HSE06 gives C15H14BrNO2 (P-1) a calculated least direct gap of 4.43 eV and a calculated band gap with spin-orbit coupling of 4.10 eV.

r2SCAN+U predicts that Tl$_4$VF$_7$ (No. 12) has a calculated least direct gap of 1.89 eV and a calculated band gap with spin-orbit coupling of 1.87 eV.

r2SCAN predicts that rubidium silicide (No. 218) has a formation energy of -0.13 eV per atom.

r2SCAN+U gives Li$_2$ScPuO$_6$ (No. 146) a volume of 11.2 Å³ per atom.

r2SCAN+U gives NiRhO$_2$ (No. 47) a reflectance (450 nm) of 43 %, a reflectance (550 nm) of 40 %, a reflectance (633 nm) of 42 % and a reflectance (650 nm) of 42 %.

r2SCAN+rVV10 predicts that AcH$_2$I (No. 164) has an electron mass (in the ab plane) of 0.88 m_e and an electron mass (along c) of 0.84 m_e.

r2SCAN+rVV10 gives NaCdPSe$_4$ (No. 82) a mean Bader basin volume (Na) of 10.3 Å³, a mean Bader basin volume (Cd) of 21.9 Å³, a mean Bader basin volume (P) of 15.5 Å³ and a mean Bader basin volume (Se) of 38.6 Å³.

r2SCAN predicts that Mn$_3$Co$_4$Sb (No. 139) has an interband ε2 (0.5 eV) of 54, an interband ε2 (0.75 eV) of 27, an interband ε2 (1 eV) of 18, an interband ε2 (1.25 eV) of 15, an interband ε2 (1.5 eV) of 12 and an interband ε2 (2 eV) of 11.

r2SCAN gives ErMoC$_2$ (No. 62) a formation energy of -0.41 eV per atom.

r2SCAN predicts that RbTlGeO$_3$ (No. 2) has a nearest neighbours (Ge–O) of 1.72 Å, a nearest neighbours (Tl–O) of 2.46 Å and a nearest neighbours (Rb–O) of 2.86 Å.

r2SCAN predicts that LaZrGe (No. 139) has an electrons per atom (filled shells, La 5d) of 2.1, a band centre from the Fermi level (filled shells, La 5d) of -1.54 eV, an electrons per atom (filled shells, La 4f) of 0.1, a band centre from the Fermi level (filled shells, La 4f) of -1.19 eV, an electrons per atom (filled shells, Zr 4d) of 3.0 and a band centre from the Fermi level (filled shells, Zr 4d) of -1.56 eV.

r2SCAN+U predicts that plutonium trichloride (No. 176) has a nearest neighbours (Pu–Cl) of 2.91 Å.

r2SCAN gives CaMn5P3 (Cmcm) a resistivity times mean free path along worst axis of 46.3 ×10⁻¹⁶ Ω m² and a spin polarisation of current of 17 %.

r2SCAN gives ScGeSi (Cmcm) a volume of 17.7 Å³ per atom.

r2SCAN predicts that Ag$_7$Zn$_2$Sn$_2$ (No. 8) has a states at the Fermi level per eV per atom of its element (Ag 4d) of 0.039, a states at the Fermi level per eV per atom of its element (Zn 3d) of 0.005, a states at the Fermi level per eV per atom of its element (Sn 5s) of 0.051 and a states at the Fermi level per eV per atom of its element (Sn 5p) of 0.48.

r2SCAN+rVV10 predicts that HgNp(SO$_4$)$_2$ (No. 164) has an electron mass (in the ab plane) of 4.3 m_e.